First-principles data

With r2SCAN+U, we obtain for cubic BaCo$_{4}$TiO$_{7}$ (space group F$\bar{4}$3m) a magnetic moment of 0.0 μB/atom. With r2SCAN+rVV10, we obtain for tetragonal KNbCl$_{6}$ (space group I$\bar{4}$) a formation energy of -1.8 eV/atom.